compound  symmetry  system  functional  result
CNTi$_2$  Imma, orthorhombic  wavelength: 633, thickness: 10  PBEsol  mean absorption cross section per unit volume of a small sphere in water at wavelengths from 400 to 700 nm 12.7 μm² per μm³; mean absorption cross section per unit volume of a small sphere in water at wavelengths from 700 to 1350 nm 12.6 μm² per μm³; mean imaginary relative permittivity ε″ due to interband transitions in the 800–2500 nm range 10.4
CuNi3O6  Cmmm  -  r2SCAN  mean absorption cross section per unit volume of a small sphere in water at wavelengths from 400 to 700 nm 18.9 μm² per μm³
LiNiO2  C2/m  -  r2SCAN  mean absorption cross section per unit volume of a small sphere in water at wavelengths from 400 to 700 nm 9.6 μm² per μm³
Ga$_{16}$Pd$_3$Y$_4$  P4/mmm, tetragonal  wavelength: 633, thickness: 10  PBEsol  mean absorption cross section per unit volume of a small sphere in water at wavelengths from 400 to 700 nm 10.5 μm² per μm³; mean absorption cross section per unit volume of a small sphere in water at wavelengths from 700 to 1350 nm 3.13 μm² per μm³; mean imaginary relative permittivity ε″ due to interband transitions in the 800–2500 nm range 46.4
Bi$_3$In$_3$Y$_{10}$  P$\bar{6}$2m, hexagonal  wavelength: 633, thickness: 10  PBEsol  mean absorption cross section per unit volume of a small sphere in water at wavelengths from 400 to 700 nm 17.6 μm² per μm³; mean absorption cross section per unit volume of a small sphere in water at wavelengths from 700 to 1350 nm 5.3 μm² per μm³; mean imaginary relative permittivity ε″ due to interband transitions in the 800–2500 nm range 26.7
PdSe  P42/m  -  r2SCAN  mean absorption cross section per unit volume of a small sphere in water at wavelengths from 400 to 700 nm 13.9 μm² per μm³
S$_3$TiV  P2$_1$/m, monoclinic  -  r2SCAN  mean absorption cross section per unit volume of a small sphere in water at wavelengths from 400 to 700 nm 11.5 μm² per μm³
B$_2$MnNb$_2$  P4/mbm, tetragonal  -  r2SCAN  mean absorption cross section per unit volume of a small sphere in water at wavelengths from 400 to 700 nm 11.5 μm² per μm³
SmMnSi  P4/nmm  -  r2SCAN  mean absorption cross section per unit volume of a small sphere in water at wavelengths from 400 to 700 nm 15.4 μm² per μm³
Ta$_5$W$_{11}$  Pm, monoclinic  wavelength: 633, thickness: 10  PBEsol  mean absorption cross section per unit volume of a small sphere in water at wavelengths from 400 to 700 nm 11.2 μm² per μm³; mean absorption cross section per unit volume of a small sphere in water at wavelengths from 700 to 1350 nm 4.1 μm² per μm³; mean imaginary relative permittivity ε″ due to interband transitions in the 800–2500 nm range 35.4
antiperovskite AlCY$_3$  -  -  r2SCAN  mean absorption cross section per unit volume of a small sphere in water at wavelengths from 400 to 700 nm 12.0 μm² per μm³
Ga$_3$Te  R$\bar{3}$m, rhombohedral  wavelength: 633, thickness: 10  PBEsol  mean absorption cross section per unit volume of a small sphere in water at wavelengths from 400 to 700 nm 7.5 μm² per μm³; mean absorption cross section per unit volume of a small sphere in water at wavelengths from 700 to 1350 nm 1.9 μm² per μm³; mean imaginary relative permittivity ε″ due to interband transitions in the 800–2500 nm range 64.0
Cr3TiN4  Pm-3m  -  r2SCAN  mean absorption cross section per unit volume of a small sphere in water at wavelengths from 400 to 700 nm 14.8 μm² per μm³
Tm6Ni2Sn  Immm  wavelength: 430, thickness: 10  r2SCAN  mean absorption cross section per unit volume of a small sphere in water at wavelengths from 400 to 700 nm 17.4 μm² per μm³; mean absorption cross section per unit volume of a small sphere in water at wavelengths from 700 to 1350 nm 5.7 μm² per μm³; mean imaginary relative permittivity ε″ due to interband transitions in the 800–2500 nm range 38.9
BaCa$_4$Sr$_8$  I4/m, tetragonal  wavelength: 633, thickness: 10  PBEsol  mean absorption cross section per unit volume of a small sphere in water at wavelengths from 400 to 700 nm 62.7 μm² per μm³; mean absorption cross section per unit volume of a small sphere in water at wavelengths from 700 to 1350 nm 6.1 μm² per μm³; mean imaginary relative permittivity ε″ due to interband transitions in the 800–2500 nm range 32.1
antiperovskite AlNTi$_3$  -  wavelength: 633, thickness: 10  PBEsol  mean absorption cross section per unit volume of a small sphere in water at wavelengths from 400 to 700 nm 11.6 μm² per μm³; mean absorption cross section per unit volume of a small sphere in water at wavelengths from 700 to 1350 nm 5.5 μm² per μm³; mean imaginary relative permittivity ε″ due to interband transitions in the 800–2500 nm range 27.2
La$_2$O$_5$Sc$_2$  Imma, orthorhombic  -  r2SCAN  mean absorption cross section per unit volume of a small sphere in water at wavelengths from 400 to 700 nm 8.0 μm² per μm³